{"formula": "LaLuY2O6", "sg": "Pm", "xc": "r²SCAN+rVV10+SOC", "volume per atom [Å³/atom]": 13.9}
{"formula": "CoZn3N", "sg": "No. 123", "case": "+1% [001] uniaxial strain", "xc": "SevenNet-0 (machine-learned potential)", "volume per atom [Å³/atom]": 12.4}
{"formula": "SnAg2CaSe4", "sg": "No. 82", "xc": "DFT-PBEsol", "volume per atom [Å³/atom]": 28.6}
{"formula": "BiSr2Br", "sg": "No. 166", "xc": "DFT-PBEsol", "volume per atom [Å³/atom]": 36.3}
{"formula": "Al2CdSeTe3", "sg": "No. 1", "case": "-1.5% [010] uniaxial strain", "xc": "DFT (r2SCAN)", "volume per atom [Å³/atom]": 31.2}
{"formula": "Ca3Cd2As4", "sg": "C2/m", "xc": "hybrid DFT (HSE06)", "volume per atom [Å³/atom]": 24.4}
{"formula": "AlV3", "sg": "No. 123", "xc": "hybrid DFT (HSE06)", "volume per atom [Å³/atom]": 13.6}
{"formula": "CoCaLiH6", "sg": "No. 216", "case": "(110)-plane biaxial strain: -1%", "xc": "DFT (r2SCAN)", "volume per atom [Å³/atom]": 8.4}
{"formula": "LaTiSi3", "sg": "P63/mmc", "xc": "PET-OMAD-S (machine-learned potential)", "volume per atom [Å³/atom]": 18.5}
{"formula": "SnPb3", "sg": "P-4m2", "xc": "DFT-PBEsol", "volume per atom [Å³/atom]": 39.6}
{"formula": "AlMoTi2", "sg": "No. 131", "xc": "DFT-PBEsol", "volume per atom [Å³/atom]": 15.6}
{"formula": "Ag2Zr2Zn", "sg": "I4/mmm", "xc": "DFT (LDA)", "volume per atom [Å³/atom]": 17.5}
{"formula": "LiBaAs", "sg": "P63/mmc", "xc": "WC", "volume per atom [Å³/atom]": 26.7}
{"formula": "NbTaZrHfGe2", "sg": "No. 15", "xc": "r²SCAN+SOC", "volume per atom [Å³/atom]": 18.4}
{"formula": "AlCo2Pt", "sg": "No. 119", "xc": "MACE-MPA-0 (machine-learned potential)", "volume per atom [Å³/atom]": 12.8}
{"formula": "ZnMgLi2N2", "sg": "No. 160", "xc": "DFT-PBEsol", "volume per atom [Å³/atom]": 9.9}